Computed values

## L11 NiCu in R-3m, at 3 GPa
EAM (force field) results
lowest zone-center optical phonon frequency (negative if imaginary): 124.3 cm^-1

## InGaAl4N6 in Cm
GGA-PBEsol results
shortest N–neighbor distance in the first coordination shell: 1.865 Å
longest N–neighbour distance in the first coordination sphere: 2.113 Å

## alpha-titanium, +1.5% uniaxial strain along [1-100], other dimensions held
PET-OMAD-S (machine-learned potential) results
lowest zone-center optical phonon frequency (negative if imaginary): 82.58 cm^-1

## CaSrSn2O6 in P4/mmm, at 6 GPa
TPSS results
remark: doubtful
hole effective mass m_h* harmonically averaged over directions: 0.984 m_e